DFT results

Q: What does HSE06 hybrid DFT give for Mg on Hf's site next to a vacancy of O in monoclinic HfO2 (P21/c) (in its lowest form at each charge) (remark: the supercell may bias an open shell's anisotropy; a doubtful electronic state; its two charges lie on unlike sites or axes; not checked against measurements)?
A: The CTL (-1/-2) referenced to the valence band edge, cell volume changed hydrostatically by -1.5% is 5.010 eV, the CTL (-1/-2) referenced to the valence band edge, cell volume changed hydrostatically by +1.5% is 4.966 eV, the CTL (-1/-2) referenced to the valence band edge, -2% in-plane biaxial strain on (001) is 5.109 eV, the CTL (-1/-2) referenced to the valence band edge, +2% in-plane biaxial strain on (001) is 4.882 eV, the defect level E(-1/-2) − E$_{v}$, uniaxially stressed along [100] to -1% strain is 5.026 eV and the defect level E(-1/-2) − E$_{v}$, uniaxially stressed along [100] to +1% strain is 4.948 eV.

Task: estimate the HSE06 hybrid DFT result for Cr replacing Ga (Cr$_{Ga}$) in wurtzite GaN (in its lowest form at each charge) (remark: not checked against measurements).
Answer: CTL (0/-1) referenced to the valence band edge, cell volume changed hydrostatically by -1.5% 3.097 eV, CTL (0/-1) referenced to the valence band edge, cell volume changed hydrostatically by +1.5% 2.980 eV, CTL (0/-1) referenced to the valence band edge, -2% in-plane biaxial strain on (001) 3.074 eV, CTL (0/-1) referenced to the valence band edge, +2% in-plane biaxial strain on (001) 2.835 eV, defect level E(0/-1) − E$_{v}$ in the most stable orientation, uniaxially stressed along [100] to -1% strain 3.032 eV and defect level E(0/-1) − E$_{v}$ in the most stable orientation, uniaxially stressed along [100] to +1% strain 3.020 eV

Task: estimate the HSE06 hybrid DFT result for a vacancy of Mg in MgO (Fm-3m) (in its lowest form at each charge) (remark: the supercell may bias an open shell's anisotropy; not checked against measurements).
Answer: CTL (-1/-2) referenced to the valence band edge, cell volume changed hydrostatically by -1.5% 1.079 eV, CTL (-1/-2) referenced to the valence band edge, cell volume changed hydrostatically by +1.5% 1.027 eV, (-1/-2) transition level above the valence band maximum under -2% biaxial (001) in-plane strain, for the lowest-energy orientation 1.067 eV, (-1/-2) transition level above the valence band maximum under +2% biaxial (001) in-plane strain, for the lowest-energy orientation 1.002 eV, defect level E(-1/-2) − E$_{v}$ in the most stable orientation, uniaxially stressed along [110] to -1% strain 1.039 eV and defect level E(-1/-2) − E$_{v}$ in the most stable orientation, uniaxially stressed along [110] to +1% strain 1.004 eV

Q: What does HSE06 hybrid DFT give for the vacancy–Y complex (Va$_{Al}$–Y$_{Al}$) in 2H-AlN (in its lowest form at each charge) (remark: its two charges lie on unlike sites or axes; not checked against measurements)?
A: The CTL (-1/-2) referenced to the valence band edge, cell volume changed hydrostatically by -1.5% is 2.278 eV, the CTL (-1/-2) referenced to the valence band edge, cell volume changed hydrostatically by +1.5% is 2.315 eV, the CTL (-1/-2) referenced to the valence band edge, -2% in-plane biaxial strain on (001) is 2.283 eV, the CTL (-1/-2) referenced to the valence band edge, +2% in-plane biaxial strain on (001) is 2.194 eV, the defect level E(-1/-2) − E$_{v}$ in the most stable orientation, uniaxially stressed along [100] to -1% strain is 2.326 eV and the defect level E(-1/-2) − E$_{v}$ in the most stable orientation, uniaxially stressed along [100] to +1% strain is 2.292 eV.

Task: estimate the HSE06 hybrid DFT result for Li on Ga's site next to Li on Ga's site in beta-Ga2O3 (C2/m) (in its lowest form at each charge) (remark: the pair may not be bound; the supercell may bias an open shell's anisotropy; its two charges lie on unlike sites or axes; not checked against measurements).
Answer: CTL (-1/-3) referenced to the valence band edge, cell volume changed hydrostatically by -1.5% 2.175 eV, CTL (-1/-3) referenced to the valence band edge, cell volume changed hydrostatically by +1.5% 2.187 eV, CTL (-1/-3) referenced to the valence band edge, -2% in-plane biaxial strain on (001) 2.041 eV, CTL (-1/-3) referenced to the valence band edge, +2% in-plane biaxial strain on (001) 2.200 eV, defect level E(-1/-3) − E$_{v}$, uniaxially stressed along [100] to -1% strain 2.119 eV and defect level E(-1/-3) − E$_{v}$, uniaxially stressed along [100] to +1% strain 2.240 eV

Q: What does HSE06 hybrid DFT give for W replacing Ga (W$_{Ga}$) in 3C-GaP (in its lowest form at each charge) (remark: not checked against measurements)?
A: The CTL (+1/0) referenced to the valence band edge, cell volume changed hydrostatically by -1.5% is 1.048 eV, the CTL (+1/0) referenced to the valence band edge, cell volume changed hydrostatically by +1.5% is 1.084 eV, the (+1/0) transition level above the valence band maximum under -2% biaxial (001) in-plane strain, for the lowest-energy orientation is 0.922 eV, the (+1/0) transition level above the valence band maximum under +2% biaxial (001) in-plane strain, for the lowest-energy orientation is 0.928 eV, the defect level E(+1/0) − E$_{v}$ in the most stable orientation, uniaxially stressed along [110] to -1% strain is 0.991 eV and the defect level E(+1/0) − E$_{v}$ in the most stable orientation, uniaxially stressed along [110] to +1% strain is 1.034 eV.

Q: What does HSE06 hybrid DFT give for the P–As complex (P$_{Ge}$–As$_{Ge}$) in diamond-cubic Ge (#227) (in its lowest form at each charge) (remark: the pair may not be bound)?
A: The CTL (+2/+1) referenced to the valence band edge, cell volume changed hydrostatically by -1.5% is 0.207 eV, the CTL (+2/+1) referenced to the valence band edge, cell volume changed hydrostatically by +1.5% is 0.190 eV, the (+2/+1) transition level above the valence band maximum under -2% biaxial (001) in-plane strain, for the lowest-energy orientation is 0.097 eV, the defect level E(+2/+1) − E$_{v}$ in the most stable orientation, uniaxially stressed along [110] to -1% strain is 0.101 eV and the defect level E(+2/+1) − E$_{v}$ in the most stable orientation, uniaxially stressed along [110] to +1% strain is 0.115 eV.

Q: What does HSE06 hybrid DFT give for F on O's site next to a vacancy of Si in Si2N2O (Cmc21) (in its lowest form at each charge) (remark: the supercell may bias an open shell's anisotropy; not checked against measurements)?
A: The CTL (-1/-2) referenced to the valence band edge, cell volume changed hydrostatically by -1.5% is 2.812 eV, the CTL (-1/-2) referenced to the valence band edge, cell volume changed hydrostatically by +1.5% is 2.717 eV, the CTL (-1/-2) referenced to the valence band edge, -2% in-plane biaxial strain on (001) is 3.007 eV, the CTL (-1/-2) referenced to the valence band edge, +2% in-plane biaxial strain on (001) is 2.595 eV, the defect level E(-1/-2) − E$_{v}$, uniaxially stressed along [100] to -1% strain is 2.779 eV and the defect level E(-1/-2) − E$_{v}$, uniaxially stressed along [100] to +1% strain is 2.742 eV.

Task: estimate the HSE06 hybrid DFT result for F replacing O (F$_{O}$) in cubic O$_{3}$Y$_{2}$ (#206) (in its lowest form at each charge) (remark: not checked against measurements).
Answer: CTL (+1/-1) referenced to the valence band edge, cell volume changed hydrostatically by -1.5% 5.135 eV, CTL (+1/-1) referenced to the valence band edge, cell volume changed hydrostatically by +1.5% 5.064 eV, (+1/-1) transition level above the valence band maximum under -2% biaxial (001) in-plane strain, for the lowest-energy orientation 5.126 eV, (+1/-1) transition level above the valence band maximum under +2% biaxial (001) in-plane strain, for the lowest-energy orientation 5.000 eV, defect level E(+1/-1) − E$_{v}$ in the most stable orientation, uniaxially stressed along [110] to -1% strain 5.105 eV and defect level E(+1/-1) − E$_{v}$ in the most stable orientation, uniaxially stressed along [110] to +1% strain 5.081 eV

Q: What does HSE06 hybrid DFT give for O on N's site next to P on Si's site in β-Si3N4 (P63/m) (in its lowest form at each charge) (remark: the pair may not be bound; not checked against measurements)?
A: The CTL (+2/0) referenced to the valence band edge, cell volume changed hydrostatically by -1.5% is 1.842 eV, the CTL (+2/0) referenced to the valence band edge, cell volume changed hydrostatically by +1.5% is 1.770 eV, the CTL (+2/0) referenced to the valence band edge, -2% in-plane biaxial strain on (001) is 1.950 eV, the CTL (+2/0) referenced to the valence band edge, +2% in-plane biaxial strain on (001) is 1.635 eV, the defect level E(+2/0) − E$_{v}$ in the most stable orientation, uniaxially stressed along [100] to -1% strain is 1.810 eV and the defect level E(+2/0) − E$_{v}$ in the most stable orientation, uniaxially stressed along [100] to +1% strain is 1.770 eV.

Q: What does HSE06 hybrid DFT give for the H–H complex (H$_{i}$–H$_{i}$) in A-type La$_{2}$O$_{3}$ (in its lowest form at each charge) (remark: not checked against measurements)?
A: The CTL (+2/0) referenced to the valence band edge, cell volume changed hydrostatically by -1.5% is 3.075 eV, the CTL (+2/0) referenced to the valence band edge, cell volume changed hydrostatically by +1.5% is 3.246 eV, the CTL (+2/0) referenced to the valence band edge, -2% in-plane biaxial strain on (001) is 3.089 eV, the CTL (+2/0) referenced to the valence band edge, +2% in-plane biaxial strain on (001) is 3.138 eV, the defect level E(+2/0) − E$_{v}$ in the most stable orientation, uniaxially stressed along [100] to -1% strain is 3.127 eV and the defect level E(+2/0) − E$_{v}$ in the most stable orientation, uniaxially stressed along [100] to +1% strain is 3.146 eV.

Q: What does HSE06 hybrid DFT give for F at an interstitial site (F$_{i}$) in bixbyite In$_{2}$O$_{3}$ (#206) (in its lowest form at each charge) (remark: the same atoms are lower as another defect; the supercell may bias an open shell's anisotropy; not checked against measurements)?
A: The CTL (+1/0) referenced to the valence band edge, cell volume changed hydrostatically by -1.5% is 0.240 eV, the CTL (+1/0) referenced to the valence band edge, cell volume changed hydrostatically by +1.5% is 0.286 eV, the (+1/0) transition level above the valence band maximum under -2% biaxial (001) in-plane strain, for the lowest-energy orientation is 0.297 eV, the (+1/0) transition level above the valence band maximum under +2% biaxial (001) in-plane strain, for the lowest-energy orientation is 0.363 eV, the defect level E(+1/0) − E$_{v}$ in the most stable orientation, uniaxially stressed along [110] to -1% strain is 0.268 eV and the defect level E(+1/0) − E$_{v}$ in the most stable orientation, uniaxially stressed along [110] to +1% strain is 0.261 eV.

Q: What does HSE06 hybrid DFT give for substitutional O (O$_{C}$) in cubic diamond (C) (in its lowest form at each charge) (remark: the spin is unsure)?
A: The CTL (+1/0) referenced to the valence band edge, cell volume changed hydrostatically by -1.5% is 2.186 eV, the CTL (+1/0) referenced to the valence band edge, cell volume changed hydrostatically by +1.5% is 2.050 eV, the (+1/0) transition level above the valence band maximum under -2% biaxial (001) in-plane strain, for the lowest-energy orientation is 1.894 eV, the (+1/0) transition level above the valence band maximum under +2% biaxial (001) in-plane strain, for the lowest-energy orientation is 1.588 eV, the defect level E(+1/0) − E$_{v}$ in the most stable orientation, uniaxially stressed along [110] to -1% strain is 2.020 eV and the defect level E(+1/0) − E$_{v}$ in the most stable orientation, uniaxially stressed along [110] to +1% strain is 2.041 eV.

Q: What does HSE06 hybrid DFT give for F on C's site next to a vacancy of Si in 4H-SiC (P63mc) (in its lowest form at each charge) (remark: its two charges lie on unlike sites or axes; not checked against measurements)?
A: The CTL (+1/0) referenced to the valence band edge, cell volume changed hydrostatically by -1.5% is 1.747 eV, the CTL (+1/0) referenced to the valence band edge, cell volume changed hydrostatically by +1.5% is 1.727 eV, the CTL (+1/0) referenced to the valence band edge, -2% in-plane biaxial strain on (001) is 1.625 eV, the defect level E(+1/0) − E$_{v}$ in the most stable orientation, uniaxially stressed along [100] to -1% strain is 1.667 eV and the defect level E(+1/0) − E$_{v}$ in the most stable orientation, uniaxially stressed along [100] to +1% strain is 1.699 eV.

Q: What does HSE06 hybrid DFT give for the vacancy–F complex (Va$_{O}$–F$_{O}$) in rutile GeO$_{2}$ (in its lowest form at each charge) (remark: the supercell may bias an open shell's anisotropy; not checked against measurements)?
A: The CTL (+1/0) referenced to the valence band edge, cell volume changed hydrostatically by -1.5% is 3.857 eV, the CTL (+1/0) referenced to the valence band edge, cell volume changed hydrostatically by +1.5% is 3.594 eV, the CTL (+1/0) referenced to the valence band edge, -2% in-plane biaxial strain on (001) is 3.892 eV, the CTL (+1/0) referenced to the valence band edge, +2% in-plane biaxial strain on (001) is 3.580 eV, the defect level E(+1/0) − E$_{v}$ in the most stable orientation, uniaxially stressed along [100] to -1% strain is 3.754 eV and the defect level E(+1/0) − E$_{v}$ in the most stable orientation, uniaxially stressed along [100] to +1% strain is 3.709 eV.

Q: What does HSE06 hybrid DFT give for an oxygen divacancy (Va$_{O}$–Va$_{O}$) in GaInO$_{4}$Zn (#10) (with its cations ordered, in its lowest form at each charge) (remark: its two charges lie on unlike sites or axes; not checked against measurements)?
A: The CTL (+2/0) referenced to the valence band edge, cell volume changed hydrostatically by -1.5% is 2.809 eV, the CTL (+2/0) referenced to the valence band edge, -2% in-plane biaxial strain on (001) is 2.908 eV and the defect level E(+2/0) − E$_{v}$, uniaxially stressed along [100] to -1% strain is 2.890 eV.

Task: estimate the HSE06 hybrid DFT result for La replacing Zr (La$_{Zr}$) in zircon (O$_{4}$SiZr) (in its lowest form at each charge) (remark: the supercell may bias an open shell's anisotropy; not checked against measurements).
Answer: CTL (0/-1) referenced to the valence band edge, cell volume changed hydrostatically by -1.5% 0.459 eV, CTL (0/-1) referenced to the valence band edge, cell volume changed hydrostatically by +1.5% 0.481 eV, CTL (0/-1) referenced to the valence band edge, -2% in-plane biaxial strain on (001) 0.538 eV, CTL (0/-1) referenced to the valence band edge, +2% in-plane biaxial strain on (001) 0.401 eV, defect level E(0/-1) − E$_{v}$ in the most stable orientation, uniaxially stressed along [100] to -1% strain 0.500 eV and defect level E(0/-1) − E$_{v}$ in the most stable orientation, uniaxially stressed along [100] to +1% strain 0.469 eV

Q: What does HSE06 hybrid DFT give for Y replacing Sn (Y$_{Sn}$) in rutile O$_{2}$Sn (in its lowest form at each charge) (remark: the supercell may bias an open shell's anisotropy; not checked against measurements)?
A: The CTL (+1/0) referenced to the valence band edge, cell volume changed hydrostatically by -1.5% is 0.303 eV, the CTL (+1/0) referenced to the valence band edge, cell volume changed hydrostatically by +1.5% is 0.320 eV, the CTL (+1/0) referenced to the valence band edge, -2% in-plane biaxial strain on (001) is 0.331 eV, the CTL (+1/0) referenced to the valence band edge, +2% in-plane biaxial strain on (001) is 0.324 eV, the defect level E(+1/0) − E$_{v}$, uniaxially stressed along [100] to -1% strain is 0.314 eV and the defect level E(+1/0) − E$_{v}$, uniaxially stressed along [100] to +1% strain is 0.312 eV.

Q: What does HSE06 hybrid DFT give for the F–F complex (F$_{O}$–F$_{O}$) in α-quartz O$_{2}$Si (in its lowest form at each charge) (remark: the pair may not be bound; its two charges lie on unlike sites or axes; not checked against measurements)?
A: The CTL (+2/0) referenced to the valence band edge, cell volume changed hydrostatically by -1.5% is 3.377 eV, the CTL (+2/0) referenced to the valence band edge, cell volume changed hydrostatically by +1.5% is 3.301 eV, the CTL (+2/0) referenced to the valence band edge, -2% in-plane biaxial strain on (001) is 3.425 eV, the defect level E(+2/0) − E$_{v}$ in the most stable orientation, uniaxially stressed along [100] to -1% strain is 3.368 eV and the defect level E(+2/0) − E$_{v}$ in the most stable orientation, uniaxially stressed along [100] to +1% strain is 3.300 eV.

Task: estimate the HSE06 hybrid DFT result for N on O's site in monoclinic ZrO2 (P21/c) (in its lowest form at each charge) (remark: the supercell may bias an open shell's anisotropy; its two charges lie on unlike sites or axes; not checked against measurements).
Answer: CTL (+2/-1) referenced to the valence band edge, cell volume changed hydrostatically by -1.5% 1.832 eV, CTL (+2/-1) referenced to the valence band edge, cell volume changed hydrostatically by +1.5% 1.851 eV, CTL (+2/-1) referenced to the valence band edge, -2% in-plane biaxial strain on (001) 1.928 eV, CTL (+2/-1) referenced to the valence band edge, +2% in-plane biaxial strain on (001) 1.825 eV, defect level E(+2/-1) − E$_{v}$, uniaxially stressed along [100] to -1% strain 1.857 eV and defect level E(+2/-1) − E$_{v}$, uniaxially stressed along [100] to +1% strain 1.816 eV

Q: What does HSE06 hybrid DFT give for a vacancy of As in zinc-blende GaAs (F-43m) (in its lowest form at each charge)?
A: The CTL (+3/+1) referenced to the valence band edge, cell volume changed hydrostatically by -1.5% is 0.006 eV, the CTL (+3/+1) referenced to the valence band edge, cell volume changed hydrostatically by +1.5% is 0.227 eV, the (+3/+1) transition level above the valence band maximum under +2% biaxial (001) in-plane strain, for the lowest-energy orientation is 0.124 eV and the defect level E(+3/+1) − E$_{v}$ in the most stable orientation, uniaxially stressed along [110] to +1% strain is 0.112 eV.

Task: estimate the HSE06 hybrid DFT result for F on O's site next to interstitial H in HfZrO4 (Pc) (an ordered alloy, in its lowest form at each charge) (remark: not checked against measurements).
Answer: CTL (0/-2) referenced to the valence band edge, cell volume changed hydrostatically by -1.5% 5.128 eV, CTL (0/-2) referenced to the valence band edge, cell volume changed hydrostatically by +1.5% 5.049 eV, CTL (0/-2) referenced to the valence band edge, +2% in-plane biaxial strain on (001) 5.066 eV, defect level E(0/-2) − E$_{v}$, uniaxially stressed along [100] to -1% strain 5.064 eV and defect level E(0/-2) − E$_{v}$, uniaxially stressed along [100] to +1% strain 5.103 eV

Q: What does HSE06 hybrid DFT give for a vacancy of O in theta-Al2O3 (C2/m) (in its lowest form at each charge) (remark: the supercell may bias an open shell's anisotropy; not checked against measurements)?
A: The CTL (0/-1) referenced to the valence band edge, cell volume changed hydrostatically by -1.5% is 6.574 eV, the CTL (0/-1) referenced to the valence band edge, cell volume changed hydrostatically by +1.5% is 6.463 eV, the CTL (0/-1) referenced to the valence band edge, -2% in-plane biaxial strain on (001) is 6.577 eV, the defect level E(0/-1) − E$_{v}$, uniaxially stressed along [100] to -1% strain is 6.521 eV and the defect level E(0/-1) − E$_{v}$, uniaxially stressed along [100] to +1% strain is 6.519 eV.

Q: What does HSE06 hybrid DFT give for substitutional Cu (Cu$_{Si}$) in Si-I (in its lowest form at each charge) (remark: the spin is unsure)?
A: The CTL (-1/-2) referenced to the valence band edge, cell volume changed hydrostatically by -1.5% is 0.979 eV, the CTL (-1/-2) referenced to the valence band edge, cell volume changed hydrostatically by +1.5% is 0.965 eV and the defect level E(-1/-2) − E$_{v}$ in the most stable orientation, uniaxially stressed along [110] to +1% strain is 0.962 eV.